Formula  Space group  System  Functional  Remark  Result
cubic zinc telluride (ZnTe)  F-43m, #216  (1 0 0) slab, outermost Te on the Zn-ended face, 18.3 Å slab, 1×1 cell, relaxed, cleaved between atomic planes 1.53 Å apart, other face Te-ended  r2SCAN  the clean faces are a reconstruction, which may need heat to form; may depend on the slab's thickness  outward displacement from the bulk site 0.31 Å; lateral displacement from the bulk site 0.06 Å; Bader charge -0.55 e; shortest Te-Zn distance 2.71 Å
hexagonal cobalt (Co)  P6_3/mmc, #194  ledge along [-12-10] on the (10-10)-oriented surface, average over 8-fold coordinated Co atoms (cutoff 2.92 Å) on the unreconstructed (30-31) vicinal surface, monolayer-high steps, 11.9 Å wide terraces with closely spaced top two planes, edge termination second lowest in PBEsol energy, with 6-fold coordinated Co as its least coordinated atom  PBEsol  -  outward displacement from the bulk site (normal to the vicinal surface) -0.07 Å; mean change in its bond lengths from the bulk -1.3 %; centre of its occupied d states (relative to the Fermi level) -2.06 eV; atomic magnetic moment 1.77 μB